First-principles data

* Sc7Co2Se2(010) slab in Imm2, orthorhombic, 20.7 Å film: optPBE-vdW (remark: doubtful: it includes the strain energy of another functional's geometry) specific surface energy 1.83 J/m²
* Au2Ga5(001) slab in C2/c, monoclinic, 4.9 Å film: PBEsol specific surface energy 0.67 J/m²
* KBr2 in C2/m, (010) surface, 7.4 Å film: r²SCAN specific surface energy 0.15 J/m²
* TiSiNbGe3(100) slab in C2, monoclinic, 6.4 Å film: PBEsol specific surface energy 1.81 J/m²
* Ir5RhAl6(010) slab in Cmmm, orthorhombic, 12.7 Å film: r²SCAN+SOC specific surface energy 1.97 J/m²
* Cu2SnP2(10-11) slab in P-3m1, trigonal, 5.9 Å film: SOGGA (remark: doubtful: it includes the strain energy of another functional's geometry) specific surface energy 0.64 J/m²
* PtNi2Cu3(0001) slab in R-3m, rhombohedral, 6.3 Å film: r²SCAN+rVV10 specific surface energy 1.81 J/m²
* NiAl6(0001) slab in R-3, rhombohedral, 11.2 Å film: PET-OMat-S (machine-learned potential) specific surface energy 0.80 J/m²